Compound, Space group, Method, G-modulus [GPa], Young modulus [GPa]
CdLu2S4, "Fd-3m, No. 227", r2SCAN+rVV10, 25, 68